Simulation summary

Calculations on an O vacancy near the interface of nitrided SiO2 on the polar faces of 4H-SiC (0.4 Å into the amorphous SiO2 from interface 1, the Si face, (0001), of 4H-SiC against nitrided SiO2, total charge 0, reaction: Si-Si + NH3 → Si-NH2 + H-Si) with r²SCAN (remark: one path at one site in one model; an end point may not be fully relaxed; may include a change elsewhere in the stack; the path dips below its start; only H's modes are counted, with one too many at the saddle; not checked against measurements) yield a ZPE(TS) − ZPE(initial state), H isotope of -0.083 eV, a ZPE(TS) − ZPE(initial state), D isotope of -0.059 eV, a zero-point energy correction to the reverse barrier for hydrogen of 0.011 eV, a ΔZPE‡_rev (D) of 0.008 eV, a ZPE(final state) − ZPE(initial state), H isotope of -0.094 eV and a reaction ZPE change, products minus reactants, with D of -0.066 eV.

With r²SCAN, we obtain for a Si dangling bond (backed by two Si and one Ge, a centre of the Pb family) near the interface of SiO2 on Si0.5Ge0.5(001) strained to Si (0.9 Å into the Si0.5Ge0.5 from interface 1, total charge 0, reaction: Si-Cl + H2O → Si-OH + HCl) (remark: one path at one site in one model; only H's modes are counted, with one too many at the saddle; not checked against measurements) a ZPE(TS) − ZPE(initial state), H isotope of -0.031 eV, a ZPE(TS) − ZPE(initial state), D isotope of -0.022 eV, a zero-point energy correction to the reverse barrier for hydrogen of 0.082 eV, a ΔZPE‡_rev (D) of 0.058 eV, a ZPE(final state) − ZPE(initial state), H isotope of -0.113 eV and a reaction ZPE change, products minus reactants, with D of -0.080 eV.

Calculations on a N3≡Ga• dangling bond near the Al2O3/Al0.25Ga0.75N(0001) interface (0.9 Å into the Al0.25Ga0.75N from interface 1, the Ga face, (0001), of Al0.25Ga0.75N against Al2O3, total charge 0, reaction: Ga-H + NH3 → Ga-NH2 + H2) with r²SCAN (remark: one path at one site in one model; an end point may not be fully relaxed; only H's modes are counted; not checked against measurements) yield a ZPE(TS) − ZPE(initial state), H isotope of -0.176 eV, a ZPE(TS) − ZPE(initial state), D isotope of -0.125 eV, a zero-point energy correction to the reverse barrier for hydrogen of -0.062 eV, a ΔZPE‡_rev (D) of -0.044 eV, a ZPE(final state) − ZPE(initial state), H isotope of -0.114 eV and a reaction ZPE change, products minus reactants, with D of -0.081 eV.

With r²SCAN, we obtain for silicon dangling bond with two Si neighbors and one O neighbor, near the interface between Si(001) and HfO2 (0.4 Å into the Si from interface 1, the upper (001) face of Si against HfO2, total charge 0, reaction: Si-H + NH3 → Si-NH2 + H2) (remark: one path at one site in one model; the products have a lower arrangement; only H's modes are counted; not checked against measurements) a ZPE(TS) − ZPE(initial state), H isotope of -0.081 eV, a ZPE(TS) − ZPE(initial state), D isotope of -0.057 eV, a zero-point energy correction to the reverse barrier for hydrogen of 0.094 eV, a ΔZPE‡_rev (D) of 0.066 eV, a ZPE(final state) − ZPE(initial state), H isotope of -0.175 eV and a reaction ZPE change, products minus reactants, with D of -0.124 eV.

With r²SCAN, we obtain for a Ge dangling bond (backed by three Ge) near the interface of GeO2 on Ge(001) (1.5 Å into the Ge from interface 2, total charge -1, reaction: Ge-H + H in a bond of the channel → bare Ge + H2) (remark: one path at one site in one model; the bonds that change differ from those named; may include a change elsewhere in the stack; an end point may not be fully relaxed; the products have a lower arrangement; only H's modes are counted; not checked against measurements) a ZPE(TS) − ZPE(initial state), H isotope of -0.110 eV, a ZPE(TS) − ZPE(initial state), D isotope of -0.078 eV, a zero-point energy correction to the reverse barrier for hydrogen of -0.093 eV, a ΔZPE‡_rev (D) of -0.066 eV, a ZPE(final state) − ZPE(initial state), H isotope of -0.017 eV and a reaction ZPE change, products minus reactants, with D of -0.012 eV.

Calculations on an O vacancy near the interface of HfO2/SiO2 on the (110) surface of Si (2.0 Å into the amorphous SiO2 from interface 3, the second interface of SiO2 with HfO2, total charge +1, reaction: H in the O vacancy → the vacancy + H on a nearby anion) with r²SCAN (remark: one path at one site in one model; the products have a lower arrangement; only H's modes are counted, with one too many at the saddle; not checked against measurements) yield a ZPE(TS) − ZPE(initial state), H isotope of 0.013 eV, a ZPE(TS) − ZPE(initial state), D isotope of 0.009 eV, a zero-point energy correction to the reverse barrier for hydrogen of -0.097 eV, a ΔZPE‡_rev (D) of -0.068 eV, a ZPE(final state) − ZPE(initial state), H isotope of 0.109 eV and a reaction ZPE change, products minus reactants, with D of 0.077 eV.

Calculations on an As dangling bond, one As, one Ga and one In backbond, near the Al2O3/In0.5Ga0.5As(001) interface with As-terminated In0.5Ga0.5As (1.4 Å into the In0.5Ga0.5As from interface 2, the lower As-terminated (001) face of In0.5Ga0.5As against Al2O3, total charge 0, reaction: among the atoms of As-H + HF, a step that breaks As-H, As-H and Al-F and forms As-F and H-H) with r²SCAN (remark: one path at one site in one model; a more direct path may be much lower; the end is hardly a minimum; more than one step, with one saddle converged; only H's modes are counted, with one too many at the saddle; not checked against measurements) yield a ZPE(TS) − ZPE(initial state), H isotope of -0.044 eV, a ZPE(TS) − ZPE(initial state), D isotope of -0.031 eV, a zero-point energy correction to the reverse barrier for hydrogen of 0.000 eV, a ΔZPE‡_rev (D) of 0.000 eV, a ZPE(final state) − ZPE(initial state), H isotope of -0.044 eV and a reaction ZPE change, products minus reactants, with D of -0.031 eV.

With r2SCAN+rVV10, we obtain for a regular Al-O bond near the interface of amorphous Al2O3 on monolayer MoS2 (2.1 Å into the amorphous Al2O3 from interface 1, total charge 0, reaction: Al-O + H2 → Al-H + H-O) (remark: one path at one site in one model; may include a change elsewhere in the stack; the end differs between HSE06 and r2SCAN; only H's modes are counted, with one too many at the saddle; not checked against measurements) a ZPE(TS) − ZPE(initial state), H isotope of 0.039 eV, a ZPE(TS) − ZPE(initial state), D isotope of 0.028 eV, a zero-point energy correction to the reverse barrier for hydrogen of -0.038 eV, a ΔZPE‡_rev (D) of -0.027 eV, a ZPE(final state) − ZPE(initial state), H isotope of 0.077 eV and a reaction ZPE change, products minus reactants, with D of 0.054 eV.

With r²SCAN, we obtain for oxygen vacancy near the interface of germanium (001) with Al2O3 (2.5 Å into the amorphous Al2O3 from interface 1, the upper (001) face of Ge against Al2O3, total charge +1, reaction: H in the O vacancy → the vacancy + H on a nearby anion) (remark: one path at one site in one model; more than one step, with one saddle converged; only H's modes are counted, with one too many at the saddle; not checked against measurements) a ZPE(TS) − ZPE(initial state), H isotope of 0.069 eV, a ZPE(TS) − ZPE(initial state), D isotope of 0.049 eV, a zero-point energy correction to the reverse barrier for hydrogen of -0.041 eV, a ΔZPE‡_rev (D) of -0.029 eV, a ZPE(final state) − ZPE(initial state), H isotope of 0.111 eV and a reaction ZPE change, products minus reactants, with D of 0.078 eV.

With r²SCAN, we obtain for an In dangling-bond defect (2 As + 2 O backbonds) at the Al2O3/InAs(001) interface with In termination (1.0 Å into the InAs from interface 1, the upper cation-terminated (001) face of InAs against Al2O3, total charge +1, reaction: In-H + H in a bond of the channel → bare In + H2) (remark: one path at one site in one model; the bonds that change differ from those named; may include a change elsewhere in the stack; only H's modes are counted; not checked against measurements) a ZPE(TS) − ZPE(initial state), H isotope of -0.090 eV, a ZPE(TS) − ZPE(initial state), D isotope of -0.064 eV, a zero-point energy correction to the reverse barrier for hydrogen of -0.131 eV, a ΔZPE‡_rev (D) of -0.092 eV, a ZPE(final state) − ZPE(initial state), H isotope of 0.040 eV and a reaction ZPE change, products minus reactants, with D of 0.028 eV.